Calculations on Li substituting for Cu (site 3 of 3) in Y2Cu4SnGe3 (space group C222) (1 in 12) with PBEsol yield a cell length a of 5.776 angstrom, a unit-cell parameter b of 5.787 angstrom, a c lattice constant of 10.35 angstrom, a doped-site bond distance d_avg, averaged over the 5 nearest neighbours of 2.524 angstrom and a volume change per atom of 0.279 %.
Calculations on a neutral Co vacancy (14-fold site) in FeCoAl (space group P3m1) (36-atom cell, from the pure elements) with SevenNet-0 (machine-learned potential) yield a ΔE_f of 1.34 eV.
With rVV10, we obtain for a two-dimensional crystal of monoclinic CuB2C8N8 (space group C2/m, no. 12) (2-layer stack) an electron affinity of 8.10 eV.
Calculations on tetragonal CeCoGe3 (space group I4mm, no. 107) with LDA yield a density of states N(E) averaged over approximately E_F ± 0.2 eV of 1.567 states/eV per atom.
Calculations on tetragonal AgAl (space group P4/mmm, no. 123) with SOGGA yield a density of states N(E) averaged over approximately E_F ± 0.2 eV of 0.344 states/eV per atom.
Calculations on RbKBi2O4 (space group C2) with SevenNet-0 (machine-learned potential) yield a mean atomic volume of 21.7 Å^3/atom.
With r2SCAN, we obtain for Al6P2AsSb3 (space group P3m1) a calculated width of the largest electronic gap close to E_F of 0.657 eV and a calculated energy separation between the highest filled and lowest empty states of 0.657 eV.
With PBEsol, we obtain for Cd_In in hexagonal LaZnIn (space group P6_3mc, no. 186) (1/8 substitution) a density of states N(E) averaged over approximately E_F ± 0.4 eV of 0.619 states/eV per atom.
With MACE-MPA-0 (machine-learned potential), we obtain for monoclinic W2Mo8Cr (space group C2/m, no. 12) (remark: without LO-TO splitting) a highest-frequency Γ mode without LO–TO splitting of 249 1/cm.
With rMS-RPBEl, we obtain for a (1 1 0)-oriented surface of orthorhombic Fr2Te3 (space group Cmc2_1, no. 36) (slab thickness = 13.9 Å) a calculated E_g^dir of 1.124 eV.
With HISS, we obtain for a (0001)-oriented surface of rhombohedral Ta5W2 (space group R-3m, no. 166) (slab thickness = 6.5 Å) a calculated VBM–CBM gap of 0.00 eV.
Calculations on a neutral H interstitial in Hf2AlN MAX phase (space group P63/mmc) (32-atom cell, from the pure elements) with SevenNet-0 (machine-learned potential) yield a ΔE_f of 0.02 eV.
With PBEsol, we obtain for Al2SiO5 (space group Cmcm) a formation energy per atom of -2.93 eV atom⁻¹. Measurements on Al2SiO5 (sillimanite, Pnma) find a formation enthalpy of -2586.1 kJ/mol (298 K, assessed for consistency with phase equilibria).
Calculations on tetragonal AgZnCdAlS4 (space group I-4, no. 82) with QSGW yield a calculated VBM–CBM gap of 3.50 eV.
Calculations on orthorhombic Mg2Ga4SnGeN8 (space group Amm2, no. 38) with TASK (remark: doubtful) yield a directionally averaged hole effective mass (harmonic mean) of 1.272 m_0.
Calculations on a (1 0 0)-oriented surface of tetragonal EuPtGe3 (space group I4mm, no. 107) (slab thickness = 8.9 Å) with HSE06 yield a magnetic moment of 1.39 μ_B/atom.
Calculations on the (001) surface of TaNi6Cu5 (space group P2/m) (6.1 Å film) with r²SCAN+rVV10 (remark: doubtful) yield a density of states N(E) averaged over approximately E_F ± 0.2 eV of 0.598 states/eV per atom.
With vdW-DF3-opt2, we obtain for the (001) surface of RhSb2 (space group P21/c) (9.0 Å film) a calculated VBM–CBM gap of 0.00 eV.
Calculations on a two-dimensional crystal of orthorhombic Sn2SSe3 (space group Pmn2_1, no. 31) (1-layer) with HSE06+BSE yield a ground-state direct-exciton binding energy of 0.665 eV.
With r2SCAN, we obtain for the (100) surface of Na3TaS4 (space group I-42m) (9.2 Å film) an electron affinity of 3.80 eV.
Calculations on tetragonal Zr2Ru3In (space group P4/mmm, no. 123) with SCAN+rVV10 yield a density of states N(E) averaged over approximately E_F ± 0.4 eV of 0.376 states/eV per atom.
With DD-r²SCANH, we obtain for As_i^× in monoclinic Ba4As2ClI (space group P2/m, no. 10) (32 atoms/cell) a calculated energy separation between the highest filled and lowest empty states of 1.408 eV, a cell spin magnetic moment of 1 Bohr magnetons and a maximum local spin moment of 0.267 Bohr magnetons.
With TM, we obtain for rhombohedral Y6LaSbO12 (space group R-3, no. 148) (remark: doubtful: it includes the strain energy of another functional's geometry) a formation energy per atom of -3.27 eV atom⁻¹.
With r2SCAN, we obtain for Al_Ga in cubic In6Ga2PtO8 (space group Fm-3m, no. 225) (1/4 substitution) a calculated width of the largest electronic gap close to E_F of 1.070 eV and a calculated energy separation between the highest filled and lowest empty states of 1.070 eV.
Calculations on SrNiCu2 (space group R-3m) with r²SCAN+rVV10 yield a mean atomic volume of 18.7 Å^3/atom.
With rVV10, we obtain for hexagonal Mg3In (space group P6_3/mmc, no. 194) a density of states N(E) averaged over approximately E_F ± 0.4 eV of 0.440 states/eV per atom.
Calculations on Mo_V in rhombohedral Sr3V2O8 (space group R-3m, no. 166) (1/4 substitution) with r2SCAN yield a cell length a of 5.671 angstrom, a c lattice constant of 20.20 angstrom, a doped-site bond distance d_avg, averaged over the 4 nearest neighbours of 1.816 angstrom and a volume change per atom of 2.064 %.
With WC, we obtain for Vac_Cl^× in a sheet of TeAsCl (36 atoms/cell) a cell spin magnetic moment of 0.995 Bohr magnetons and a maximum local spin moment of 0.062 Bohr magnetons.
With PBEsol, we obtain for a (1 1 0)-oriented surface of orthorhombic TiWB2 (space group Amm2, no. 38) (slab thickness = 6.6 Å) a mean nearest-neighbour distance of 2.023 angstrom, a slab thickness between the outermost nuclei of 5.408 angstrom and a separation of the closest pair of atoms of 1.761 angstrom.
With EAM (force field), we obtain for a (11-20)-oriented surface of hexagonal Co4PdNi (space group P-6m2, no. 187) (slab thickness = 6.3 Å) a surface energy of 2.01 J m⁻².
With PBEsol, we obtain for a (0 1 0)-oriented surface of orthorhombic Sc2ZrNiAu2Al3 (space group Amm2, no. 38) (slab thickness = 6.2 Å) a calculated VBM–CBM gap of 0.00 eV.
Calculations on Ni_Mg (site 1 of 2) in trigonal Mg3Sc9O2 (space group P-3m1, no. 164) (1/6 substitution) with LDA (remark: doubtful: it includes the strain energy of another functional's geometry) yield a ΔE_sub of 0.19 eV.